Calculations on Cu interstitial at the 90° Shockley partial dislocation in cubic Si (#227) (Burgers vector 1/6⟨112⟩, line along ⟨110⟩, glide plane (111), core structure: glide set, with the double-period reconstruction, one defect per 15.4 Å of line) with DFT (r2SCAN) (remark: this method missed its lab check) yield a binding energy to the dislocation in charge state +1 (positive = attractive) of 0.39 eV.
With RPBE on PBEsol geometries, we obtain for W solute substituting for Pd at the edge dislocation with Burgers vector 1/2⟨110⟩ in cubic Pd (#225) (b = 1/2⟨110⟩, line direction ⟨112⟩, slip plane (111), defect spacing of 9.5 Å along the line) (remark: the same calculation in r2SCAN missed its lab check; only the best place tried, as it's hardly bound or is repelled) a dislocation binding energy Eb (Eb > 0 means attraction) of -0.08 eV.